DFT results

- Mg2ZnO3 [P-3m1], -2% uniaxial strain along [0001]: PBEsol energy relative to the unstrained structure 3.624 meV/atom, axial stress under uniaxial loading (tensile positive) -5.842 GPa
- NaNbS<sub>2</sub> [P6<sub>3</sub>/mmc, hexagonal], (10-10)-plane biaxial strain: -3.6%, cell clamped out of plane: PBE energy relative to the unstrained structure 31.57 meV/atom, ⟨σ<sub>∥</sub>⟩ (tension positive) -8.131 GPa
- ZrAl3-type Pd<sub>3</sub>Tl, biaxially strained by +1.5% in the (110) plane: MS2 energy relative to the unstrained structure 4.429 meV/atom, ⟨σ<sub>∥</sub>⟩ (tension positive) 2.987 GPa
- Al<sub>2</sub>LaO<sub>6</sub>Y [R32, rhombohedral], (0001)-plane biaxial strain: +2.4%, cell clamped out of plane: PBEsol energy relative to the unstrained structure 17.66 meV/atom, ⟨σ<sub>∥</sub>⟩ (tension positive) 11.13 GPa
- Cd<sub>4</sub>HgTe<sub>6</sub>Zn [Pm, monoclinic], +1.5% strain applied along the [010] axis: Stillinger-Weber (force field) energy relative to the unstrained structure 1.231 meV/atom, axial stress under uniaxial loading (tensile positive) 0.821 GPa
- HfZr3O8 [Amm2], -0.5% biaxial strain in the (010) plane: PBEsol energy relative to the unstrained structure 0.672 meV/atom, ⟨σ<sub>∥</sub>⟩ (tension positive) -1.582 GPa
- ilmenite-type ZnTiO3 [R-3], +2.4% biaxial strain in the (11-20) plane: PBEsol energy relative to the unstrained structure 9.180 meV/atom, ⟨σ<sub>∥</sub>⟩ (tension positive) 5.990 GPa
- ψ-Au<sub>3</sub>In<sub>2</sub>, +1% strain applied along the [11-20] axis: PET-OMat-S (machine-learned potential) energy relative to the unstrained structure -0.364 meV/atom, axial stress under uniaxial loading (tensile positive) -0.465 GPa
- NaLiCo2O4 [Pmm2], -1.6% uniaxial strain along [001]: PBEsol energy relative to the unstrained structure 0.557 meV/atom, axial stress under uniaxial loading (tensile positive) -0.706 GPa
- GaIn<sub>3</sub>N<sub>4</sub> [Cm, monoclinic], biaxially strained by +2.4% in the (100) plane: PBEsol energy relative to the unstrained structure 13.18 meV/atom, ⟨σ<sub>∥</sub>⟩ (tension positive) 6.045 GPa
- MoS<sub>4</sub>Se<sub>4</sub>W<sub>3</sub> [Cm, monoclinic], +3% shear, axes [001] and [010]: PBE+D3(BJ) energy relative to the unstrained structure 4.574 meV/atom, shearing stress 2.625 GPa
- ilmenite-type lithium niobate [R-3, rhombohedral], biaxially strained by +2.4% in the (0001) plane: PET-OMat-S (machine-learned potential) energy relative to the unstrained structure 11.42 meV/atom, ⟨σ<sub>∥</sub>⟩ (tension positive) 6.372 GPa
- aluminum nitride (AlN) [F-43m, cubic], +1.5% uniaxial deformation along [111], cell otherwise fixed: PBE energy relative to the unstrained structure 3.138 meV/atom, axial stress under uniaxial loading (tensile positive) 6.337 GPa
- Ca2WTeO8 [I-4], -3% biaxial strain in the (100) plane: MACE-MPA-0 (machine-learned potential) energy relative to the unstrained structure 1.181 meV/atom, ⟨σ<sub>∥</sub>⟩ (tension positive) 1.291 GPa
- sodium carbonate (Na<sub>2</sub>CO<sub>3</sub>) [C2/m, monoclinic], biaxially strained by +3% in the (001) plane: PBEsol energy relative to the unstrained structure 7.001 meV/atom, ⟨σ<sub>∥</sub>⟩ (tension positive) 3.159 GPa
- Hg5SSe4 [R3m], +2% uniaxial strain along [0001], other dimensions held: PBE energy relative to the unstrained structure 2.723 meV/atom, axial stress under uniaxial loading (tensile positive) 1.422 GPa
- Ge<sub>2</sub>Si [I-4m2, tetragonal], biaxially strained by +2% in the (001) plane: r2SCAN energy relative to the unstrained structure 7.768 meV/atom, ⟨σ<sub>∥</sub>⟩ (tension positive) 2.912 GPa
- C<sub>2</sub>GeSi [P3m1, trigonal], biaxially strained by +1.2% in the (11-20) plane: PBEsol (remark: doubtful) energy relative to the unstrained structure 4.981 meV/atom
- SrTiO3 [Amm2], +1.6% uniaxial strain along [100]: rigid-ion Morse (force field) (remark: doubtful) energy relative to the unstrained structure 1.584 meV/atom, axial stress under uniaxial loading (tensile positive) 2.550 GPa
- GeO<sub>6</sub>Si<sub>2</sub> [C222, orthorhombic], +2.4% strain applied along the [100] axis: PBE+D3 energy relative to the unstrained structure 2.742 meV/atom, axial stress under uniaxial loading (tensile positive) 2.561 GPa
- Mn<sub>3</sub>Pt [P6<sub>3</sub>/mmc, hexagonal], +4.5% uniaxial deformation along [1-100], cell otherwise fixed: r2SCAN (remark: doubtful: it includes the strain energy of another functional's geometry) energy relative to the unstrained structure -0.372 meV/atom
- S<sub>3</sub>Sb<sub>4</sub>Te<sub>3</sub> [C2/m, monoclinic], biaxially strained by +1% in the (001) plane: r2SCAN+D3(BJ) energy relative to the unstrained structure 1.063 meV/atom, ⟨σ<sub>∥</sub>⟩ (tension positive) 0.576 GPa
- NbSe<sub>4</sub>Tl<sub>3</sub> [I-43m, cubic], biaxially strained by +2% in the (110) plane: SevenNet-0 (machine-learned potential) energy relative to the unstrained structure 0.460 meV/atom, ⟨σ<sub>∥</sub>⟩ (tension positive) 0.128 GPa
- Cd3HgTe4 [P-43m], +2% biaxial strain in the (001) plane: LDA energy relative to the unstrained structure 3.392 meV/atom, ⟨σ<sub>∥</sub>⟩ (tension positive) 0.822 GPa